Calculated properties

## O diffusion into the Sc-terminated ScSi(010) surface, axes c < a < b, 1.7 O atoms/nm², from its most stable site up to 2.15 Å deep to that 2.15 to 4.3 Å deep
BEEF-vdW on rescaled rev-vdW-DF2 geometries results
remark: not checked against measurements; run without spin, though it may be magnetic
overall classical barrier height (ZPE excluded): 0.33 eV

## hydroxylated monoclinic-phase ZrO₂ (001), bridging OH site density 7.5 per nm², reaction O-Hf(NMe2)3* + H2O → O-Hf(NMe2)2(OH)* + HNMe2 (co-reactant's ligand exchange; following O-H* + Hf(NMe2)4 → O-Hf(NMe2)3* + HNMe2; the grafted Hf is bonded to two O and one OH of the surface), in-plane supercell area 1.07 nm²
ωB97M-V//r²SCAN+rVV10 results
remark: r2SCAN+rVV10 missed its lab check on barriers; the path ends above the lowest product, and the step's own rise may be far lower
effective energy barrier including the desorption step (largest climb from any state to any later state): 1.11 eV

## hydroxylated α-Al₂O₃(0001) surface (15.3 bridging OH nm⁻²), reaction O-H* + Co(iPr-amd)2 → O-Co(iPr-amd)* + HiPr-amd (first ligand exchange; iPr-amd = N,N'-diisopropylacetamidinato), in-plane supercell area 1.37 nm²
r²SCAN+rVV10 results
remark: this method missed its lab check on barriers; the path ends above the lowest product, and the step's own rise may be far lower
effective energy barrier including the desorption step (largest climb from any state to any later state): 1.18 eV

## H-saturated Si(100)-(2×1) dimer surface, one H per dimer atom, reaction Si-H* + Ni(acac)2 → Si-Ni(acac)* + Hacac (ligand exchange on a hydrogen-ended surface), in-plane supercell area 1.18 nm²
r²SCAN+rVV10 results
remark: not checked against measurements
effective energy barrier including the desorption step (largest climb from any state to any later state): 1.42 eV

## amorphous Si3N4 with 4.3 NH2 and 4.3 NH per nm², etch step (*N)SiF3 + HF(g) + HF(g) → *NH + HF(g) + SiF4(g) (HF breaking the last Si-N back bond, with a second HF as the proton's relay; once the site has reacted with 2 HF), at the Si that starts bonded to F at 1.57, F at 1.58, F at 1.59 and N at 1.68 Å, whose 1.68 Å bond breaks, 1.16 nm² cell
r²SCAN+rVV10 results
remark: this method missed its lab check on barriers; a barrierless path may exist; a better way to the gas may need less; a higher saddle may lie on the way; a proton is already shared or passed in the adsorbed state; its edge-sharing tetrahedra may be unusually reactive; one patch of a glass that a learned potential made; one site of one small amorphous model; the reference surface relaxed to a lower form; the saddle covers only a later part of the step; the surface is metastable, as it has a lower form
overall Ea (max. rise from any state to a later one, incl. desorption): 1.31 eV

## outward diffusion of N at the stepped Mo(321) surface, the most weakly bound atom of an adsorbed layer of 10.8 N atoms/nm² (6 per cell), with the others left on the surface, from its most stable site up to 2.15 Å deep to that on the surface
RPBE on rescaled rev-vdW-DF2 geometries results
remark: not checked against measurements; metastable, as a structure with another adatom moved lies lower; a whole plane shifted sideways, so it may depend on the slab's size
overall classical barrier height (ZPE excluded): 1.25 eV

## outward diffusion of F at the stepped Ir(211) surface, the most weakly bound atom of an adsorbed layer of 9.6 F atoms/nm² (7 per cell), with the others left on the surface, from its most stable site 2.15 to 4.3 Å deep to that up to 2.15 Å deep
RPBE on rescaled rev-vdW-DF2 geometries results
remark: not checked against measurements; the saddle leads to a state with a displaced host atom
overall classical barrier height (ZPE excluded): 0.00 eV

## outward hopping of H at the Si termination of TaSi₂(101̄2), H coverage 9.8 atoms/nm² (10 per cell), most weakly bound atom moving from its most stable subsurface site (depth ≤ 2.15 Å) to its most stable surface site, the rest staying adsorbed
rev-vdW-DF2 results
remark: not checked against measurements; metastable, as a structure with another adatom moved lies lower
overall classical barrier height (ZPE excluded): 0.24 eV
zero-point vibrational energy (ZPVE) correction to the barrier height: -0.04 eV
attempt frequency ν0 (T = 300 °C): 9.4e+12 s⁻¹

## fluorinated rutile SnO₂(110) (9.3 F/nm²), ligand transfer F* + Si(CH3)4 → CH3* + SiF(CH3)3, which hands CH3 to a top Sn atom (originally bonded to 5 O and 1 F), 1.29 nm² slab cell
r²SCAN+rVV10 results
remark: this method missed its lab check on barriers; a higher saddle may lie on the way; a lower path may exist; sensitive to the slab's thickness; the product has a lower form
overall activation barrier including product desorption (maximum energy increase from any state to a subsequent one): 1.46 eV

## RuAl(110) with a terrace Cl coverage of 4.0 nm⁻², etch step *RuCl3 + *Cl → RuCl4(g) (the Ru is an adatom, and takes Cl from the terrace), 1.00 nm² slab cell
rev-vdW-DF2//r²SCAN+rVV10 results
remark: not checked against measurements; a structure isn't fully relaxed; its electronic state is in doubt; r2SCAN+rVV10's magnetism here may be an artefact; the open-shell product is less sure
overall activation barrier including product desorption (maximum energy increase from any state to a subsequent one): 5.97 eV

## inward diffusion of O at the Si/Ti-terminated C54-TiSi2(131) surface, axes a < b < c, the most weakly bound atom of an adsorbed layer of 5.4 O atoms/nm² (4 per cell), with the others left on the surface, from its most stable site up to 2.15 Å deep to that 2.15 to 4.3 Å deep
BEEF-vdW on rescaled rev-vdW-DF2 geometries results
remark: not checked against measurements; metastable, as a structure with another adatom moved lies lower
overall classical barrier height (ZPE excluded): 1.00 eV

## inward diffusion of Cl at the Si-terminated tetragonal MoSi2(112) surface, 1.2 Cl atoms/nm², from its most stable site on the surface to that up to 2.15 Å deep
rev-vdW-DF2 results
remark: not checked against measurements; a lower route may have been missed; the saddle leads to a state with a displaced host atom
overall classical barrier height (ZPE excluded): 8.20 eV

## In₂O₃(111) (bixbyite, Ia-3, fluorinated surface, 3.4 F/nm²), ligand transfer F* + HBr → Br* + HF, which hands Br to a top In atom (originally bonded to 3 O and 3 F), 1.78 nm² slab cell
ωB97M-V//r²SCAN+rVV10 results
remark: r2SCAN+rVV10 missed its lab check on barriers; a barrierless path may exist; a more strongly bound state lies off this path; the reagent may bind far more strongly at the surface's O
overall activation barrier including product desorption (maximum energy increase from any state to a subsequent one): 0.53 eV

## α-AlF₃(112̄0) slab, ligand transfer F* + TiCl4 → Cl* + TiFCl3, which hands Cl to a top Al atom (originally bonded to 5 F), 1.39 nm² slab cell
RPBE//r²SCAN+rVV10 results
remark: r2SCAN+rVV10 missed its lab check on barriers; a higher saddle may lie on the way; a lower path may exist; a more strongly bound state lies off this path
overall activation barrier including product desorption (maximum energy increase from any state to a subsequent one): 0.75 eV

## hydroxylated monoclinic HfO2(-111), with 2.3 terminal OH and 2.3 bridging OH per nm², reaction O-H* + ZrBr4 → O-ZrBr3* + HBr (first ligand exchange), 1.31 nm² cell
r²SCAN+rVV10 results
remark: this method missed its lab check on barriers; a barrierless path may exist; a higher saddle may lie on the way; a lower path may exist; other bonds change too; the path ends above the lowest product, and the step's own rise may be far lower
overall Ea (max. rise from any state to a later state, incl. desorption): 1.77 eV

## 5-fold site on the ScF₃(100) surface, ligand transfer F* + BCl3 → Cl* + BFCl2, which hands Cl to a top Sc atom (originally bonded to 5 F), 1.62 nm² slab cell
rev-vdW-DF2//r²SCAN+rVV10 results
remark: r2SCAN+rVV10 missed its lab check on barriers; a higher saddle may lie on the way; a lower path may exist; a more strongly bound state lies off this path
overall activation barrier including product desorption (maximum energy increase from any state to a subsequent one): 0.98 eV

## outward diffusion of Cl at the Al-terminated γ-TiAl(110) surface, indices of the four-atom cell, 1.5 Cl atoms/nm², from its most stable site 2.15 to 5 Å deep to that up to 2.15 Å deep
rev-vdW-DF2 results
remark: not checked against measurements; metastable, as a structure with a displaced host atom lies lower; the saddle leads to a state with a displaced host atom
overall classical barrier height (ZPE excluded): 1.54 eV
zero-point vibrational energy (ZPVE) correction to the barrier height: -0.03 eV
attempt frequency ν0 (T = 300 °C): 1.1e+13 s⁻¹